{"formula": "cadmium nickel oxide (CdNiO2)", "sg": "Fd-3m, No. 227", "xc": "MACE-MPA-0 (machine-learned potential)", "longitudinal speed of sound in a polycrystal [km/s]": 6.173, "transverse speed of sound in a polycrystal [km/s]": 3.304, "elastic Debye temperature [K]": 487.5}